Calculated properties

Cs2Rb2AuBr3 (space group Cmmm) was studied in optB86b-vdW (remark: doubtful: it includes the strain energy of another functional's geometry), where its formation energy equals -1.58 eV per atom.

Within PBEsol, MgZn2Hg3Se4Te2 (space group Cm) is found to have a formation energy of -0.46 eV per atom.

Within r2SCAN, Sr₂SnSe₃ (space group P3̄m1, trigonal) is found to have a formation energy of -1.69 eV per atom.

Within LDA, Sb4GaP4As (space group Imm2) (remark: doubtful: it includes the strain energy of another functional's geometry) is found to have a formation energy of 0.28 eV per atom.

Within LDA, BeB₂C₂ (space group Pnnm, orthorhombic) (remark: doubtful: it includes the strain energy of another functional's geometry) is found to have a formation energy of 0.03 eV per atom.

Within PBEsol, In₃P₂Sb (space group Cm, monoclinic) is found to have a formation energy of -0.11 eV per atom.

Ba3CuN2O (space group P4/mmm) was studied in LDA, where its formation energy equals -1.43 eV per atom.

ScNiAs (space group F4̄3m, cubic) was studied in PET-OMat-S (machine-learned potential), where its formation energy equals -0.97 eV per atom.

Within PBEsol, clinoenstatite-type MgGeO₃ is found to have a formation energy of -2.20 eV per atom. Measurements on MgGeO3 (phase not stated) find a formation enthalpy of -1208.3 kJ/mol (298 K).

Within PET-OMat-S (machine-learned potential), ordered CsBeBr₁.₅Cl₁.₅ (space group P1, triclinic) is found to have a formation energy of -1.73 eV per atom.

Within PBEsol, ordered Zr₀.₅Ti₀.₅Si (space group P2₁/m, monoclinic) is found to have a formation energy of -0.91 eV per atom.

Within SOGGA11, ZnBiO₂I (space group I4mm, tetragonal) (remark: doubtful: it relaxed to a cell whose proportions differ from the given one's by over 8%) is found to have a formation energy of -0.80 eV per atom.

ordered Ge₀.₄Si₀.₆ (space group R3̄m, rhombohedral) was studied in LDA, where its formation energy equals 0.02 eV per atom.

Within MACE-MPA-0 (machine-learned potential), Sc₃SiC (space group Pm3̄m, cubic) is found to have a formation energy of -0.71 eV per atom.

W₂CuNi (space group P4/mmm, tetragonal) was studied in revTPSS, where its formation energy equals 0.25 eV per atom.

Within BEEF-vdW, CsAuS₂ (space group P4/mbm, tetragonal) is found to have a formation energy of -0.63 eV per atom.

VHfWC₃ (space group P3̄m1, trigonal) was studied in TM (remark: doubtful: it includes the strain energy of another functional's geometry), where its formation energy equals -0.49 eV per atom.

Within PET-OMat-S+D3(BJ) (machine-learned potential), BeCdSn₂As₄ (space group I4̄, tetragonal) is found to have a formation energy of -0.08 eV per atom.

HfAu₄Ag (space group C2/m, monoclinic) was studied in optB88-vdW (remark: doubtful: it includes the strain energy of another functional's geometry), where its formation energy equals -0.32 eV per atom.

ordered In₀.₂₅Ga₀.₇₅P₀.₇₅Sb₀.₂₅ (space group P3m1, trigonal) was studied in LDA, where its formation energy equals -0.23 eV per atom.

CsKPdC₂ (space group P3m1, trigonal) was studied in vdW-DF-C09, where its formation energy equals 0.03 eV per atom.

Within optB88-vdW, SrGeP2 (space group I-42d) (remark: doubtful: it includes the strain energy of another functional's geometry) is found to have a formation energy of -0.61 eV per atom.

BeCdSSe (space group Pmm2, orthorhombic) was studied in WC (remark: doubtful: it includes the strain energy of another functional's geometry), where its formation energy equals -0.70 eV per atom.

Within PET-OMat-S (machine-learned potential), YPtAg (space group Cmcm, orthorhombic) is found to have a formation energy of -0.84 eV per atom.